Simulation summary

a-SiCN:H (39 at.% H, Si$_{36}$N$_{22}$C$_{28}$H$_{54}$), one Ar atom, lowest-energy site in one cell, centered 2.74 Å from the nearest atom of the pristine glass, shortest contact Ar–H 2.75 Å by r2SCAN+rVV10 (remark: not checked against measurements; the glass is a bond-switching model) => incorporation energy E$_{inc}$ (free-gas reference, negative means bound) -0.24 eV, solution-energy zero-point correction ΔE$_{ZPE}$ 0.01 eV
amorphous InGaZnO4, O atom (bonded to 2 In and 1 Ga; 3.18 Å from the defect) at an O vacancy (charge 0; the missing O was bonded to 1 In and 3 Zn; nearest metals Zn at 1.6 Å, Zn at 1.8 Å, In at 1.9 Å, Zn at 2.5 Å and Ga at 3.3 Å) by r2SCAN (remark: such values missed their lab check; a learned potential made the glass) => ¹⁷O quadrupole coupling constant (C_Q) 4.65 MHz, EFG tensor asymmetry 0.38